Relaxed structures from a DFT study of Al(C2H5)3 adsorbed on Al/Sc-terminated Al3Sc(111) precovered with 2.5 acac per nm²

They can include metastable forms and reference structures, such as a clean host or a free molecule. Learned potentials proposed many of the starting structures, and made any amorphous part.

A slab (Al85C31H50O10Sc28), relaxed in rev-vdW-DF2 with the first 56 atoms held:
204
Lattice="15.3199 0 0 -7.66 13.2674 0 0 0 32.5" pbc="T T F"
Sc 0 0 6
Al 7.66 0 6
Al 2.736 0.948 6
Al 10.396 0.948 6
Sc 5.471 1.895 6
Al 13.131 1.895 6
Al 0.547 2.843 6
Al 8.207 2.843 6
Al 3.283 3.791 6
Sc 10.943 3.791 6
Al -1.641 4.738 6
Al 6.019 4.738 6
Sc 1.094 5.686 6
Al 8.754 5.686 6
Al -3.83 6.634 6
Al 3.83 6.634 6
Al -1.094 7.581 6
Sc 6.566 7.581 6
Al 1.641 8.529 6
Al 9.301 8.529 6
Sc -3.283 9.477 6
Al 4.377 9.477 6
Al -0.547 10.424 6
Al 7.113 10.424 6
Al -5.471 11.372 6
Sc 2.189 11.372 6
Al -2.736 12.32 6
Al 4.924 12.32 6
Al 6.019 0.316 8.364
Al 13.678 0.316 8.364
Al 1.094 1.264 8.364
Sc 8.754 1.264 8.364
Al 3.83 2.211 8.364
Al 11.49 2.211 8.364
Sc -1.094 3.159 8.364
Al 6.566 3.159 8.364
Al 1.641 4.107 8.364
Al 9.301 4.107 8.364
Sc 4.377 5.054 8.364
Al 12.037 5.054 8.364
Al -0.547 6.002 8.364
Al 7.113 6.002 8.364
Al 2.189 6.95 8.364
Sc 9.848 6.95 8.364
Al -2.736 7.897 8.364
Al 4.924 7.897 8.364
Sc 0 8.845 8.364
Al 7.66 8.845 8.364
Al -4.924 9.793 8.364
Al 2.736 9.793 8.364
Al -2.189 10.74 8.364
Sc 5.471 10.74 8.364
Al 0.547 11.688 8.364
Al 8.207 11.688 8.364
Sc -4.377 12.636 8.364
Al 3.283 12.636 8.364
Sc 2.175 2.537 10.647
Al 4.939 3.419 10.738
Al 10.462 5.373 10.702
Sc -2.173 6.354 10.682
Al -4.396 8.189 10.73
Al -1.626 9.16 10.707
Al 1.078 10.115 10.712
Sc 8.76 10.12 10.658
Al -3.855 11.077 10.728
Al 3.817 11.052 10.721
Al 1.642 12.94 10.712
Al 4.321 0.59 10.761
Sc 12.078 0.654 10.764
Al -0.498 1.556 10.753
Al 7.138 1.58 10.774
Al 9.867 2.553 10.76
Al 12.64 3.507 10.775
Al 0 4.424 10.773
Al 2.763 5.357 10.794
Al 5.478 6.299 10.841
Al 0.552 7.295 10.76
Al 8.227 7.275 10.783
Sc 3.309 8.2 10.836
Al 6.018 9.167 10.832
Al -6.045 12.952 10.805
Sc 7.688 4.447 10.855
Sc -1.106 12.043 10.852
Al 6.57 12.004 10.871
Al 10.343 0.886 12.916
Al 2.687 0.955 13.048
Al 1.535 8.631 13.02
Sc -3.294 9.447 12.988
Al -0.647 10.265 13.041
Sc 5.479 1.717 13.119
Al 13.281 2.088 13.096
Al 3.298 3.663 13.064
Sc 11.01 3.83 13.146
Al -1.552 4.865 13.106
Al 8.976 5.851 13.089
Al 9.367 8.621 13.111
Al 7.15 10.346 13.09
Sc 2.087 11.391 13.128
Al 0.567 2.877 13.196
Al 8.292 2.881 13.151
Sc 1.145 5.711 13.152
Al -3.766 6.662 13.228
Sc 6.634 7.509 13.219
Al -5.451 11.356 13.177
Al 4.806 12.294 13.154
Al 5.92 4.52 13.285
Al 3.876 6.479 13.322
Al -1.1 7.594 13.257
Al -2.912 12.242 13.3
Al 7.832 0.153 13.36
Al 4.37 9.633 13.421
Sc 7.596 13.244 13.529
O 12.136 2.551 14.542
O 6.632 0.826 14.624
O 7.914 6.192 14.612
O 5.025 7.256 14.554
O 9.447 3.329 14.664
O 2.479 6.389 14.651
O 0.799 12.131 14.679
O 5.719 12.968 14.701
O 5.743 4.559 15.102
C -2.026 13.123 15.072
C 4.554 8.503 15.2
O -7.011 13.191 15.465
H 4.202 1.423 15.597
C -0.071 11.564 15.583
C 2.395 7.246 15.726
H 6.594 9.147 15.672
C -1.361 11.97 15.715
H 1.004 9.721 15.808
C 12.108 2.834 15.856
C 9.608 2.936 15.933
C 8.061 6.154 15.938
C 3.302 8.227 15.945
H 3.711 11.572 15.894
H 11.03 0.036 16.005
H 0.279 7.052 16.048
C 5.464 12.795 15.997
C 4.694 0.544 16.052
H -1.429 3.958 16.138
H 10.189 6.017 16.075
H 9.563 7.665 16.104
C 5.63 8.965 16.178
H -1.198 2.213 16.292
C 5.889 5.008 16.304
H 8.082 1.508 16.374
C 0.548 10.507 16.435
H -1.975 11.405 16.422
C 4.047 12.512 16.373
H -3.769 13.122 16.354
C 10.885 2.912 16.515
C 13.421 3.033 16.525
H 7.549 3.185 16.516
C 9.361 6.64 16.47
C 1.227 6.952 16.612
C 8.403 2.516 16.697
C 7.027 5.709 16.745
H 5.336 9.916 16.651
C -7.474 13.068 16.656
H 3.121 8.865 16.815
C 6.478 12.866 16.942
H 5.243 0.876 16.953
H 3.9 5.341 16.969
H 1.277 5.909 16.97
H 5.787 8.212 16.972
H 1.356 10.943 17.049
H 4.442 3.659 17.138
H -0.195 10.048 17.101
C 4.761 4.707 17.245
H 1.2 7.624 17.479
H 3.936 12.417 17.461
H 10.922 2.91 17.608
H 13.307 3.121 17.614
H 9.386 6.617 17.568
H 1.769 0.798 17.692
H -5.749 12.3 17.663
H 8.622 2.482 17.774
H 7.132 5.861 17.82
C -6.468 13.13 17.77
H 6.189 12.754 17.987
H 5.025 4.915 18.29
H -6.935 13.071 18.761
H 10.439 4.866 19.672
H 11.137 3.261 19.937
C 10.655 4.112 20.446
H 9.683 3.756 20.82
H -2.818 5.017 21.165
H 8.707 6.775 21.228
C 11.528 4.686 21.573
H 11.8 3.883 22.285
C 8.871 6.696 22.32
H 8.238 5.838 22.621
Al 10.752 6.17 22.624
H 8.95 8.858 22.686
H 7.321 8.181 22.836
C 8.387 7.974 23.023
H -1.463 6.715 23.153
H -3.49 8.194 23.706
C -3.465 7.118 23.961
C -2.01 6.645 24.106
H 8.519 7.913 24.114
H -1.954 5.592 24.423
H -1.445 7.235 24.846
H -3.979 7.067 24.94
